First-principles data

According to hybrid DFT (HSE06), PbInTlBr₂I₂ (Cm) has a mean interatomic distance between indium and its 8 nearest neighbouring atoms of 3.651 Å and a mean interatomic distance between thallium and its 8 nearest neighbouring atoms of 3.633 Å.
At the hybrid DFT (HSE06) level, CaTlInBr4 (Cm) shows a mean interatomic distance between indium and its 8 nearest neighbouring atoms of 3.548 Å.